Computed values

r2SCAN+U run on TiSc2O5 in Cmc2_1 finished: ΔHf = -3.71 eV/atom
r2SCAN run on RuCu3O4 in Pnnm finished: ΔHf = -0.80 eV/atom
r2SCAN run on Rh12CrMo3 in P-6m2 finished: ΔHf = -0.23 eV/atom
r2SCAN run on VNb4N6 in P-6c2 finished: ΔHf = -1.26 eV/atom
r2SCAN+rVV10 run on ScGeF7 in P2_1 finished: ΔHf = -3.39 eV/atom
r2SCAN run on MgCaO2 in P2_1/c finished: ΔHf = -3.02 eV/atom
r2SCAN run on AgTi5Ca in C2/m finished: ΔHf = -0.02 eV/atom
r2SCAN run on CoNiNa2O4 in Imma finished: ΔHf = -1.46 eV/atom
r2SCAN run on AgNiCa2 in Pnma finished: ΔHf = -0.19 eV/atom
r2SCAN run on Sc2Ag3Ge3 in Amm2 finished: ΔHf = -0.38 eV/atom
r2SCAN run on SrSb2Te4 in Pnma finished: ΔHf = -0.62 eV/atom
r2SCAN+rVV10 run on TiGaAsO6 in Pna2_1 finished: ΔHf = -2.25 eV/atom
r2SCAN run on InIrO in P-3 finished: ΔHf = -0.97 eV/atom
r2SCAN run on InMnCs2F6 in P4_2/mmc finished: ΔHf = -2.82 eV/atom
r2SCAN+U+rVV10 run on Ni2CuBiO6 in P-1 finished: ΔHf = -0.96 eV/atom
r2SCAN run on Mo5Si2 in I-4m2 finished: ΔHf = -0.29 eV/atom
r2SCAN run on Ru2VB in Cmce finished: ΔHf = -0.45 eV/atom
r2SCAN+rVV10 run on Cr4Zr3Se12 in P-3m1 finished: ΔHf = -1.13 eV/atom
r2SCAN+rVV10 run on Ag2TeO2 in P2_1/c finished: ΔHf = -0.62 eV/atom
r2SCAN+rVV10 run on Au2O in P4/nmm, no spin finished: ΔHf = 0.27 eV/atom
r2SCAN+U run on V2HfO5 in Cmcm finished: ΔHf = -3.00 eV/atom
r2SCAN run on Be3P2 in P4_2/nmc finished: ΔHf = -0.33 eV/atom
r2SCAN+U+rVV10 run on VSn3O5 in P2_1/c finished: ΔHf = -1.82 eV/atom
r2SCAN+rVV10 run on ScLaC2 in P2_1/m finished: ΔHf = -0.33 eV/atom
r2SCAN+U run on Na2MnP5O15 in P21/m finished: ΔHf = -2.42 eV/atom
PBEsol run on Y4Fe3CoB4 in P-42m finished: ΔHf = -0.45 eV/atom
r2SCAN+rVV10 run on MoCuS2 in P2_1/c finished: ΔHf = -0.71 eV/atom
r2SCAN+rVV10 run on Th4CdTe3 in Im-3m finished: ΔHf = -0.88 eV/atom
r2SCAN+rVV10 run on LiZn2ScS4 in Pmn21 finished: ΔHf = -1.37 eV/atom
r2SCAN run on Ni6Ba5KO18 in P-62m finished: ΔHf = -1.80 eV/atom
r2SCAN+rVV10 run on half-Heusler BiMgLi in F-43m finished: ΔHf = -0.35 eV/atom
r2SCAN+rVV10 run on Cu3SF in Pbcm finished: ΔHf = -0.65 eV/atom